According to LAK on r²SCAN geometries, an O atom (bonded to 1 In and 3 Zn; to 2 In and 1 Zn without the defect; 2.52 Å from the defect) at an O vacancy (charge +2; the missing O was bonded to 1 Ga and 2 Zn; nearest metals Zn at 2.1 Å, Zn at 3.1 Å, Zn at 3.3 Å, Zn at 3.4 Å and In at 3.4 Å) in underdense amorphous InGaZnO4 of density 5.24 g/cm³ (remark: such values missed their lab check; a learned potential made the glass; includes a lasting rearrangement of the glass; the sign means little, as η is near 1) has a quadrupole coupling C_Q of ¹⁷O of -3.33 MHz.